Calculated properties

Compound; Symmetry; System; Functional; Remark; Result
CaPtSi; Pnma, No. 62; r2SCAN-relaxed structure, b < a < c; HSE06 + Boltzmann transport with a constant mean free path; "the same calculation in r2SCAN missed its lab check; a component's sign depends on the scattering that is assumed"; "ordinary Hall coefficient for B ∥ a and ωcτ ≪ 1 at 295 K (RH < 0 for electrons) 2.68 ×10⁻¹⁰ m³/C; normal Hall coefficient at 295 K (low field along b, negative for n-type conduction) -1.38 ×10⁻¹⁰ m³/C; low-field ordinary RH (295 K, H ∥ c) -2.02 ×10⁻¹⁰ m³/C; ordinary Hall effect (OHE) coefficient averaged over orientations at 295 K (weak field, negative for electrons) -0.239 ×10⁻¹⁰ m³/C"
RhSn2; Cmce, No. 64; r2SCAN-optimized geometry with lattice parameters b < c < a; HSE06 + Boltzmann transport with a constant mean free path; "the same calculation in r2SCAN missed its lab check; so anisotropic that a polycrystal's value can lie far from the mean"; "ordinary Hall coefficient for B ∥ a and ωcτ ≪ 1 at 295 K (RH < 0 for electrons) -1.21 ×10⁻¹⁰ m³/C; normal Hall coefficient at 295 K (low field along b, negative for n-type conduction) 12.6 ×10⁻¹⁰ m³/C; low-field ordinary RH (295 K, H ∥ c) 9.09 ×10⁻¹⁰ m³/C; ordinary Hall effect (OHE) coefficient averaged over orientations at 295 K (weak field, negative for electrons) 6.83 ×10⁻¹⁰ m³/C"
YNiP; P6_3/mmc, No. 194; geometry optimized at the r²SCAN level; PBEsol + Boltzmann transport with a constant mean free path; the same calculation in r2SCAN missed its lab check; "ordinary Hall coefficient for B ∥ a and ωcτ ≪ 1 at 295 K (RH < 0 for electrons) -2.95 ×10⁻¹⁰ m³/C; low-field ordinary RH (295 K, H ∥ c) 6.39 ×10⁻¹⁰ m³/C; ordinary Hall effect (OHE) coefficient averaged over orientations at 295 K (weak field, negative for electrons) 0.167 ×10⁻¹⁰ m³/C"
tetragonal TaNi3; -; -; RPBE + Boltzmann transport with electron-phonon scattering; the same calculation in r2SCAN missed its lab check on Hall coefficients for a constant mean free path; "ordinary Hall coefficient for B ∥ a and ωcτ ≪ 1 at 295 K (RH < 0 for electrons) 1.95 ×10⁻¹⁰ m³/C; low-field ordinary RH (295 K, H ∥ c) 1.42 ×10⁻¹⁰ m³/C; ordinary Hall effect (OHE) coefficient averaged over orientations at 295 K (weak field, negative for electrons) 1.77 ×10⁻¹⁰ m³/C; μ_Hall (295 K, e-ph scattering only, from direction-averaged quantities) 17 cm2/V·s"
ScRhSi2; Pnma, No. 62; r2SCAN-relaxed structure, b < a < c; PBEsol + Boltzmann transport with a constant relaxation time; "the same calculation in r2SCAN missed its lab check on Hall coefficients for a constant mean free path; may not be converged; so anisotropic that a polycrystal's value can lie far from the mean"; "ordinary Hall coefficient for B ∥ a and ωcτ ≪ 1 at 295 K (RH < 0 for electrons) -1.22 ×10⁻¹⁰ m³/C; normal Hall coefficient at 295 K (low field along b, negative for n-type conduction) -1.55 ×10⁻¹⁰ m³/C; low-field ordinary RH (295 K, H ∥ c) 13.6 ×10⁻¹⁰ m³/C; ordinary Hall effect (OHE) coefficient averaged over orientations at 295 K (weak field, negative for electrons) 3.59 ×10⁻¹⁰ m³/C"
LaRh2Ge2; I4/mmm, No. 139; geometry optimized at the r²SCAN level; LAK + Boltzmann transport with a constant relaxation time; "the same calculation in r2SCAN missed its lab check on Hall coefficients for a constant mean free path; a component's sign depends on the scattering that is assumed; so anisotropic that a polycrystal's value can lie far from the mean"; "ordinary Hall coefficient for B ∥ a and ωcτ ≪ 1 at 295 K (RH < 0 for electrons) 5.11 ×10⁻¹⁰ m³/C; low-field ordinary RH (295 K, H ∥ c) 3.06 ×10⁻¹⁰ m³/C; ordinary Hall effect (OHE) coefficient averaged over orientations at 295 K (weak field, negative for electrons) 4.43 ×10⁻¹⁰ m³/C"
TlMo6Se8; R-3, No. 148; geometry optimized at the r²SCAN level; HSE06 + Boltzmann transport with a constant mean free path; "the same calculation in r2SCAN missed its lab check; a component's sign depends on the scattering that is assumed"; "ordinary Hall coefficient for B ∥ a and ωcτ ≪ 1 at 295 K (RH < 0 for electrons) 8.28 ×10⁻¹⁰ m³/C; low-field ordinary RH (295 K, H ∥ c) 2.13 ×10⁻¹⁰ m³/C; ordinary Hall effect (OHE) coefficient averaged over orientations at 295 K (weak field, negative for electrons) 6.23 ×10⁻¹⁰ m³/C"
ε-hafnium(II) hydride; I4/mmm, No. 139; geometry optimized at the r²SCAN level; r2SCAN+SOC + Boltzmann transport with a constant relaxation time; the same calculation in r2SCAN missed its lab check on Hall coefficients for a constant mean free path; "ordinary Hall coefficient for B ∥ a and ωcτ ≪ 1 at 295 K (RH < 0 for electrons) -7.53 ×10⁻¹⁰ m³/C; low-field ordinary RH (295 K, H ∥ c) -16.9 ×10⁻¹⁰ m³/C; ordinary Hall effect (OHE) coefficient averaged over orientations at 295 K (weak field, negative for electrons) -10.6 ×10⁻¹⁰ m³/C"
CaCu4Al8; I4/mmm, No. 139; geometry optimized at the r²SCAN level; HSE06 + Boltzmann transport with a constant relaxation time; the same calculation in r2SCAN missed its lab check on Hall coefficients for a constant mean free path; "ordinary Hall coefficient for B ∥ a and ωcτ ≪ 1 at 295 K (RH < 0 for electrons) 6.24 ×10⁻¹⁰ m³/C; low-field ordinary RH (295 K, H ∥ c) 0.827 ×10⁻¹⁰ m³/C; ordinary Hall effect (OHE) coefficient averaged over orientations at 295 K (weak field, negative for electrons) 4.44 ×10⁻¹⁰ m³/C"
rock-salt columbium carbide; Fm-3m, No. 225; -; r2SCAN + Boltzmann transport with electron-phonon scattering; this method missed its lab check on Hall coefficients for a constant mean free path; "ordinary RH at 295 K (low-field limit, negative if electron-like) -0.602 ×10⁻¹⁰ m³/C; μ_Hall (T = 295 K, e-ph scattering only) 2.5 cm2/V·s"
Ca2Pt2Cd; Immm, No. 71; r²SCAN geometry, a < b < c setting; r2SCAN + Boltzmann transport with a constant relaxation time; this method missed its lab check on Hall coefficients for a constant mean free path; "ordinary Hall coefficient for B ∥ a and ωcτ ≪ 1 at 295 K (RH < 0 for electrons) -0.785 ×10⁻¹⁰ m³/C; normal Hall coefficient at 295 K (low field along b, negative for n-type conduction) -1.43 ×10⁻¹⁰ m³/C; low-field ordinary RH (295 K, H ∥ c) -0.872 ×10⁻¹⁰ m³/C; ordinary Hall effect (OHE) coefficient averaged over orientations at 295 K (weak field, negative for electrons) -1.03 ×10⁻¹⁰ m³/C"
Pd5InSe; P4/mmm, No. 123; geometry optimized at the r²SCAN level; r2SCAN + Boltzmann transport with a constant relaxation time; this method missed its lab check on Hall coefficients for a constant mean free path; "ordinary Hall coefficient for B ∥ a and ωcτ ≪ 1 at 295 K (RH < 0 for electrons) -0.835 ×10⁻¹⁰ m³/C; low-field ordinary RH (295 K, H ∥ c) -2.46 ×10⁻¹⁰ m³/C; ordinary Hall effect (OHE) coefficient averaged over orientations at 295 K (weak field, negative for electrons) -1.38 ×10⁻¹⁰ m³/C"
C15 HfW2; Fd-3m; r2SCAN structure; PBEsol + Boltzmann transport with a constant mean free path; "the same calculation in r2SCAN missed its lab check; the mean Hall coefficient's sign depends on the scattering that is assumed"; ordinary RH at 295 K (low-field limit, negative if electron-like) -1.12 ×10⁻¹⁰ m³/C
ZrNiP2; P4/nmm; r2SCAN structure; r2SCAN + Boltzmann transport with a constant mean free path; "this method missed its lab check; a component's sign depends on the scattering that is assumed; the bands' parts of the mean Hall coefficient nearly cancel, so unequal scattering could change even its sign; so anisotropic that a polycrystal's value can lie far from the mean"; "ordinary Hall coefficient for B ∥ a and ωcτ ≪ 1 at 295 K (RH < 0 for electrons) -1.59 ×10⁻¹⁰ m³/C; low-field ordinary RH (295 K, H ∥ c) -4.03 ×10⁻¹⁰ m³/C; ordinary Hall effect (OHE) coefficient averaged over orientations at 295 K (weak field, negative for electrons) -2.40 ×10⁻¹⁰ m³/C"
SrSnP; P4/nmm, No. 129; geometry optimized at the r²SCAN level; r2SCAN + Boltzmann transport with a constant mean free path; "this method missed its lab check; without dispersion, so weakly bound layers or chains may lie too far apart; so anisotropic that a polycrystal's value can lie far from the mean"; "ordinary Hall coefficient for B ∥ a and ωcτ ≪ 1 at 295 K (RH < 0 for electrons) -1.06 ×10⁻¹⁰ m³/C; low-field ordinary RH (295 K, H ∥ c) -3.61 ×10⁻¹⁰ m³/C; ordinary Hall effect (OHE) coefficient averaged over orientations at 295 K (weak field, negative for electrons) -1.91 ×10⁻¹⁰ m³/C"
Sc5Re2C7; Cmmm, No. 65; r²SCAN meta-GGA geometry, axes labelled b, a, c from longest to shortest; r2SCAN + Boltzmann transport with a constant mean free path; "this method missed its lab check; a component's sign depends on the scattering that is assumed; so anisotropic that a polycrystal's value can lie far from the mean"; "ordinary Hall coefficient for B ∥ a and ωcτ ≪ 1 at 295 K (RH < 0 for electrons) 6.57 ×10⁻¹⁰ m³/C; normal Hall coefficient at 295 K (low field along b, negative for n-type conduction) -2.69 ×10⁻¹⁰ m³/C; low-field ordinary RH (295 K, H ∥ c) 14.0 ×10⁻¹⁰ m³/C; ordinary Hall effect (OHE) coefficient averaged over orientations at 295 K (weak field, negative for electrons) 5.95 ×10⁻¹⁰ m³/C"
Pt5ZnAs; P4/mmm, No. 123; geometry optimized at the r²SCAN level; LAK + Boltzmann transport with a constant relaxation time; the same calculation in r2SCAN missed its lab check on Hall coefficients for a constant mean free path; "ordinary Hall coefficient for B ∥ a and ωcτ ≪ 1 at 295 K (RH < 0 for electrons) 3.68 ×10⁻¹⁰ m³/C; low-field ordinary RH (295 K, H ∥ c) 2.59 ×10⁻¹⁰ m³/C; ordinary Hall effect (OHE) coefficient averaged over orientations at 295 K (weak field, negative for electrons) 3.31 ×10⁻¹⁰ m³/C"
RuSn2; I4/mcm, No. 140; geometry optimized at the r²SCAN level; LAK + Boltzmann transport with a constant relaxation time; "the same calculation in r2SCAN missed its lab check on Hall coefficients for a constant mean free path; a component's sign depends on the scattering that is assumed"; "ordinary Hall coefficient for B ∥ a and ωcτ ≪ 1 at 295 K (RH < 0 for electrons) 2.28 ×10⁻¹⁰ m³/C; low-field ordinary RH (295 K, H ∥ c) 0.879 ×10⁻¹⁰ m³/C; ordinary Hall effect (OHE) coefficient averaged over orientations at 295 K (weak field, negative for electrons) 1.81 ×10⁻¹⁰ m³/C"
B2 RuGa; Pm-3m; -; r2SCAN + Boltzmann transport with electron-phonon scattering; this method missed its lab check on Hall coefficients for a constant mean free path; "ordinary RH at 295 K (low-field limit, negative if electron-like) 1.50 ×10⁻¹⁰ m³/C; μ_Hall (T = 295 K, e-ph scattering only) 15 cm2/V·s"
orthorhombic palladium monosilicide; -; r2SCAN-relaxed structure, b < a < c; r2SCAN + Boltzmann transport with a constant mean free path; "this method missed its lab check; the bands' parts of the mean Hall coefficient nearly cancel, so unequal scattering could change even its sign"; "ordinary Hall coefficient for B ∥ a and ωcτ ≪ 1 at 295 K (RH < 0 for electrons) 0.648 ×10⁻¹⁰ m³/C; normal Hall coefficient at 295 K (low field along b, negative for n-type conduction) -3.72 ×10⁻¹⁰ m³/C; low-field ordinary RH (295 K, H ∥ c) 0.159 ×10⁻¹⁰ m³/C; ordinary Hall effect (OHE) coefficient averaged over orientations at 295 K (weak field, negative for electrons) -0.971 ×10⁻¹⁰ m³/C"
Lu4NiGa12; Im-3m, No. 229; geometry optimized at the r²SCAN level; r2SCAN+SOC + Boltzmann transport with a constant mean free path; "the same calculation in r2SCAN missed its lab check; the mean Hall coefficient's sign depends on the scattering that is assumed"; ordinary RH at 295 K (low-field limit, negative if electron-like) 0.954 ×10⁻¹⁰ m³/C
La4As3; I-43d; r2SCAN structure; HSE06 + Boltzmann transport with a constant mean free path; "the same calculation in r2SCAN missed its lab check; without dispersion, so weakly bound layers or chains may lie too far apart; the mean Hall coefficient's sign depends on the scattering that is assumed"; ordinary RH at 295 K (low-field limit, negative if electron-like) -1.64 ×10⁻¹⁰ m³/C
Pd5ZnSe; P4/mmm; r2SCAN structure; LAK + Boltzmann transport with a constant mean free path; "the same calculation in r2SCAN missed its lab check; a component's sign depends on the scattering that is assumed"; "ordinary Hall coefficient for B ∥ a and ωcτ ≪ 1 at 295 K (RH < 0 for electrons) 7.81 ×10⁻¹⁰ m³/C; low-field ordinary RH (295 K, H ∥ c) -0.853 ×10⁻¹⁰ m³/C; ordinary Hall effect (OHE) coefficient averaged over orientations at 295 K (weak field, negative for electrons) 4.92 ×10⁻¹⁰ m³/C"
Mg2Ir5ZnB2; P4/mbm; r2SCAN structure; PBEsol + Boltzmann transport with a constant relaxation time; "the same calculation in r2SCAN missed its lab check on Hall coefficients for a constant mean free path; a component's sign depends on the scattering that is assumed; so anisotropic that a polycrystal's value can lie far from the mean"; "ordinary Hall coefficient for B ∥ a and ωcτ ≪ 1 at 295 K (RH < 0 for electrons) 1.36 ×10⁻¹⁰ m³/C; low-field ordinary RH (295 K, H ∥ c) 1.95 ×10⁻¹⁰ m³/C; ordinary Hall effect (OHE) coefficient averaged over orientations at 295 K (weak field, negative for electrons) 1.56 ×10⁻¹⁰ m³/C"
CsCl-type LuCd; Pm-3m; r2SCAN structure; r2SCAN+SOC + Boltzmann transport with a constant mean free path; "the same calculation in r2SCAN missed its lab check; the mean Hall coefficient's sign depends on the scattering that is assumed"; ordinary RH at 295 K (low-field limit, negative if electron-like) 1.09 ×10⁻¹⁰ m³/C
BaPd2Sb2; P4/nmm, No. 129; geometry optimized at the r²SCAN level; LAK + Boltzmann transport with a constant mean free path; "the same calculation in r2SCAN missed its lab check; so anisotropic that a polycrystal's value can lie far from the mean"; "ordinary Hall coefficient for B ∥ a and ωcτ ≪ 1 at 295 K (RH < 0 for electrons) 2.54 ×10⁻¹⁰ m³/C; low-field ordinary RH (295 K, H ∥ c) -2.00 ×10⁻¹⁰ m³/C; ordinary Hall effect (OHE) coefficient averaged over orientations at 295 K (weak field, negative for electrons) 1.03 ×10⁻¹⁰ m³/C"
Mg2Ir5GeB2; P4/mbm, No. 127; geometry optimized at the r²SCAN level; PBEsol + Boltzmann transport with a constant relaxation time; "the same calculation in r2SCAN missed its lab check on Hall coefficients for a constant mean free path; a component's sign depends on the scattering that is assumed; so anisotropic that a polycrystal's value can lie far from the mean"; "ordinary Hall coefficient for B ∥ a and ωcτ ≪ 1 at 295 K (RH < 0 for electrons) 3.14 ×10⁻¹⁰ m³/C; low-field ordinary RH (295 K, H ∥ c) 6.19 ×10⁻¹⁰ m³/C; ordinary Hall effect (OHE) coefficient averaged over orientations at 295 K (weak field, negative for electrons) 4.15 ×10⁻¹⁰ m³/C"
NiSb2; Pnnm; r2SCAN structure, axes c < a < b; r2SCAN + Boltzmann transport with a constant relaxation time; "this method missed its lab check on Hall coefficients for a constant mean free path; the mean Hall coefficient's sign depends on the scattering that is assumed"; "ordinary Hall coefficient for B ∥ a and ωcτ ≪ 1 at 295 K (RH < 0 for electrons) 1.73 ×10⁻¹⁰ m³/C; normal Hall coefficient at 295 K (low field along b, negative for n-type conduction) 2.88 ×10⁻¹⁰ m³/C; low-field ordinary RH (295 K, H ∥ c) -0.381 ×10⁻¹⁰ m³/C; ordinary Hall effect (OHE) coefficient averaged over orientations at 295 K (weak field, negative for electrons) 1.41 ×10⁻¹⁰ m³/C"
Y5Ru2; C2/c, No. 15; r2SCAN-optimized geometry with lattice parameters b < c < a; PBEsol + Boltzmann transport with a constant relaxation time; the same calculation in r2SCAN missed its lab check on Hall coefficients for a constant mean free path; ordinary Hall effect (OHE) coefficient averaged over orientations at 295 K (weak field, negative for electrons) -9.95 ×10⁻¹⁰ m³/C
thiospinel nickel cobalt sulphide; -; geometry optimized at the r²SCAN level; r2SCAN + Boltzmann transport with a constant mean free path; this method missed its lab check; ordinary RH at 295 K (low-field limit, negative if electron-like) -4.38 ×10⁻¹⁰ m³/C
A15 trimolybdenum silicide; Pm-3n, No. 223; geometry optimized at the r²SCAN level; r2SCAN + Boltzmann transport with a constant relaxation time; "this method missed its lab check on Hall coefficients for a constant mean free path; the mean Hall coefficient's sign depends on the scattering that is assumed"; ordinary RH at 295 K (low-field limit, negative if electron-like) 0.163 ×10⁻¹⁰ m³/C
BaMgSi; P4/nmm, No. 129; geometry optimized at the r²SCAN level; r2SCAN + Boltzmann transport with a constant mean free path; "this method missed its lab check; its Fermi surface is small, so slight doping could change this greatly; the mean Hall coefficient's sign depends on the scattering that is assumed; the bands' parts of the mean Hall coefficient nearly cancel, so unequal scattering could change even its sign; so anisotropic that a polycrystal's value can lie far from the mean"; "ordinary Hall coefficient for B ∥ a and ωcτ ≪ 1 at 295 K (RH < 0 for electrons) -14.8 ×10⁻¹⁰ m³/C; low-field ordinary RH (295 K, H ∥ c) 36.2 ×10⁻¹⁰ m³/C; ordinary Hall effect (OHE) coefficient averaged over orientations at 295 K (weak field, negative for electrons) 2.22 ×10⁻¹⁰ m³/C"